{"formula": "monoclinic O2Zr", "case": "N_O-H_i", "xc": "PBE0", "remark": "N_O–H_i(+6) may not be converged; N_O–H_i(+5) may not be converged", "ε(6+/5+) − Ev [eV]": 1.15}
{"formula": "zinc-blende InP", "case": "diffusion of interstitial Cu, q = +1", "xc": "r2SCAN", "ΔEm for 3D migration [eV]": 0.75}
{"formula": "HfTaSn intermetallic", "sg": "I4/mmm", "case": "(110) surface plane, HfSn termination above Ta and, on the other side, Ta termination above HfSn", "xc": "r2SCAN", "average surface energy of the two slab faces [J m⁻²]": 1.80, "directionally averaged mean tensile surface stress f [N/m]": 1.7}
{"formula": "YSi3N5", "sg": "P212121", "case": "N vacancy, site 4a at 0.18 0.7 0.7, in the growth that favours it most", "xc": "r2SCAN with HSE06 band edges", "remark": "further charges may be stable", "defect formation energy at the valence band maximum (q = +3) [eV]": -3.76, "defect formation energy at the valence band maximum (q = +2) [eV]": -2.09, "defect formation energy at the valence band maximum (q = +1) [eV]": -1.32, "defect formation energy at the valence band maximum (q = 0) [eV]": 2.35, "defect formation energy at the valence band maximum (q = -1) [eV]": 5.93, "defect formation energy at the valence band maximum (q = -2) [eV]": 10.77}
{"formula": "LaYTe3", "sg": "Cmcm", "case": "interstitial La", "xc": "r2SCAN+rVV10 with HSE06 band edges", "remark": "further charges may be stable", "ε(3+/2+) − Ev [eV]": 0.37, "Ec − ε(3+/2+) [eV]": 0.20, "ε(2+/+) − Ev [eV]": 0.48, "Ec − ε(2+/+) [eV]": 0.09, "ε(+/0) − Ev [eV]": 0.55, "Ec − ε(+/0) [eV]": 0.02}
{"formula": "barium aluminum tin silicide Ba3Al2SnSi", "sg": "Imm2", "case": "(001) surface plane, Ba termination above Sn", "xc": "r2SCAN", "work function [eV]": 1.69}
{"formula": "barium manganese tungsten oxide Ba3Mn2WO9", "sg": "P-3m1", "case": "(0001) surface plane, a half layer of Mn termination above BaO3 and, on the other side, a half layer of Mn termination above Ba", "xc": "r2SCAN", "average surface energy of the two slab faces [J m⁻²]": 1.16, "directionally averaged mean tensile surface stress f [N/m]": -0.7}
{"formula": "AlB6O18ScSr6", "sg": "R-3", "case": "point defect La_Sr, in the growth that favours it most", "xc": "r2SCAN with HSE06 band edges", "remark": "further charges may be stable", "formation energy (EF = Eg/2) [eV]": -0.37}
{"formula": "CHf2N4", "sg": "P-3m1", "case": "(10-10) surface plane, a half layer of CN2 termination above HfN, from the bulk band edges", "xc": "r2SCAN", "CBM depth below vacuum [eV]": 2.48}
{"formula": "Bi2O6S", "sg": "C2/c", "case": "point defect Zr_Bi", "xc": "r2SCAN with HSE06 band edges", "remark": "further charges may be stable", "ε(+/-) − Ev [eV]": 3.47, "Ec − ε(+/-) [eV]": 0.57}
{"formula": "manganese cobalt germanide MnCoGe", "sg": "Pnma", "case": "(001) surface plane, Mn termination above Ge", "xc": "r2SCAN", "outward displacement of the outermost Mn atoms relative to the slab centre [Å]": -0.25}
{"formula": "magnesium zinc selenide MgZnSe2", "sg": "I-42d", "case": "point defect Al_Zn", "xc": "r2SCAN+rVV10 with HSE06 band edges", "ε(+/0) − Ev [eV]": 3.02, "Ec − ε(+/0) [eV]": 0.04}
{"formula": "Ca6TaO8", "sg": "Fm-3m", "xc": "r2SCAN", "volume per atom [A^3/atom]": 14.2}
{"formula": "Mg3MoN4", "sg": "Pmn21", "case": "Mo on N's site, site 2a at 0 0.83 0.14", "xc": "r2SCAN with HSE06 band edges", "remark": "further charges may be stable", "ε(2+/+) − Ev [eV]": 2.57, "Ec − ε(2+/+) [eV]": 1.69, "ε(+/0) − Ev [eV]": 2.92, "Ec − ε(+/0) [eV]": 1.33, "ε(0/-) − Ev [eV]": 3.53, "Ec − ε(0/-) [eV]": 0.72}
{"formula": "chalcopyrite AgGaS2", "sg": "I-42d", "case": "(110) surface, ending in S over AgGa, from the bulk band edges", "xc": "r2SCAN", "CBM depth below vacuum [eV]": 4.50}
{"formula": "chromium vanadium sulfide CrV2S4", "sg": "C2/m", "case": "(100) surface plane, S termination above V", "xc": "r2SCAN", "work function [eV]": 5.06}